Crystal & Space group & System & Method & Remark & Result & measured \\
\hline
NiCuSn4 & P4/mmm & - & hybrid DFT (HSE06) & - & density of states within about 0.4 eV of the Fermi level 0.334 states/eV per atom & - \\
Pd5Se & C2/m & - & DFT (PBEsol) & - & volume 15 Å³ per atom & - \\
HfTe3 & P21/m & Nb substituting for Hf, 1 in 8 & PET-OMAD-S (machine-learned potential) & doubtful: it includes the strain energy of another functional's geometry & substitution energy 1.1 eV & - \\
aluminum monoxycarbide & P$\bar{4}$m2, tetragonal & neutral O vacancy defect ($\mathrm{Vac_{O}}$), 32 atoms per supercell, pure elements as reference & DFT (r2SCAN) & - & formation energy 6.6 eV & - \\
Li2TlI3 & P-4m2 & Cd substituting for Tl, 1 in 4 & DFT-LDA & doubtful & net spin moment of the cell 0.000 μB; largest spin moment on one atom 0.000 μB & - \\
Li$_{2}$CdSiS$_{4}$ & I$\bar{4}$, tetragonal & - & HISS & doubtful & hole mass (harmonic mean over directions) 1.448 m_e & - \\
MgY2S4 & Cmc21 & - & hybrid DFT (HSE06) & - & computed widest gap near the Fermi level 2.134 eV; computed gap between filled and empty levels 2.134 eV & MgY2S4 (monoclinic): band gap 2.38 eV \\
GaSn2Sb & I-42d & (110) surface, 11.2 Å film & vdW-DF-cx & - & density of states within about 0.2 eV of the Fermi level 0.176 states/eV per atom & - \\
YZn$_{2}$Ga$_{2}$ & I4/mmm, tetragonal & - & DFT (r2SCAN) & - & formation energy -0.5 eV per atom & - \\
LaAu2ZnAl2 & P-3m1 & - & DFT (r2SCAN) & - & computed band gap 0.0 eV & - \\
In$_{5}$N$_{2}$PAs$_{2}$(100) surface & Imm2, orthorhombic & film thickness 3.9 Å & DFT (PBEsol) & - & surface energy 0.5 J/m² & - \\
Ba2Pd4CuSn3 & P-4m2 & Cs substituting for Ba, 1 in 8 & DFT (PBEsol) & - & density of states within about 0.4 eV of the Fermi level 0.569 states/eV per atom & - \\